* pyrochlore Y2Rh2O7: r²SCAN closest Rh–O contact distance 1.99 angstrom, closest Y–O contact distance 2.19 angstrom
* Zr2Br3Cl3 (Pm): r2SCAN+rVV10 closest Zr–Cl contact distance 2.53 angstrom, closest Zr–Br contact distance 2.67 angstrom
* hexagonal ZrCu2Zn (P63/mmc): r²SCAN closest Cu–Zn contact distance 2.52 angstrom, closest Zr–Cu contact distance 2.66 angstrom
* tetragonal Ti2MnPt (P4/mmm): r²SCAN closest Ti–Mn contact distance 2.59 angstrom, closest Ti–Pt contact distance 2.71 angstrom
* tetragonal CaPd4Ga8 (I4/mmm): r²SCAN closest Pd–Ga contact distance 2.60 angstrom, shortest Ga–Ga bond length 2.62 angstrom, closest Ca–Ga contact distance 3.08 angstrom
* tetragonal RhBi4 (P4/nbm): r2SCAN+rVV10 closest Rh–Bi contact distance 2.88 angstrom
* monoclinic Ca2Ir2ZnIn3 (Cm): r²SCAN closest Ir–Zn contact distance 2.63 angstrom, closest Ir–In contact distance 2.71 angstrom, closest Ca–Ir contact distance 2.92 angstrom
* tetragonal HfNi7As2 (I4/mmm): r²SCAN closest Ni–As contact distance 2.35 angstrom, closest Hf–Ni contact distance 2.62 angstrom
* tetragonal Sr2MgAu4Si3 (P-4m2): r²SCAN closest Au–Si contact distance 2.48 angstrom, closest Mg–Au contact distance 2.64 angstrom, closest Sr–Si contact distance 3.34 angstrom
* hexagonal Zr5Au3 (P63/mcm): r²SCAN shortest Zr–Zr bond length 2.67 angstrom, closest Zr–Au contact distance 2.92 angstrom
* monoclinic LaAgGeTe3 (P21/m): r2SCAN+rVV10 closest Ge–Te contact distance 2.80 angstrom, shortest Ag–Ag bond length 2.83 angstrom, closest Ag–Te contact distance 2.83 angstrom, closest La–Te contact distance 3.28 angstrom
* rhombohedral Ti4VS8 (R-3m): r²SCAN closest Ti–S contact distance 2.42 angstrom, closest V–S contact distance 2.47 angstrom
* ErAl3 (Pm-3m): r²SCAN closest Er–Al contact distance 2.97 angstrom
* orthorhombic Rb2UF8 (Imm2): r²SCAN closest U–F contact distance 2.09 angstrom, closest Rb–F contact distance 2.73 angstrom
* W5MnIr6 (Immm): r²SCAN closest W–Ir contact distance 2.71 angstrom, shortest W–W bond length 2.73 angstrom, closest Mn–Ir contact distance 2.74 angstrom
* monoclinic Mg2Ge3O8 (C2/m): r²SCAN closest Ge–O contact distance 1.85 angstrom, closest Mg–O contact distance 1.97 angstrom